Calculated properties

r²SCAN predicts that Hf2Sn in Pnma has an average Bader volume of Hf of 18.7 Å³ and an average Bader volume of Sn of 27.1 Å³.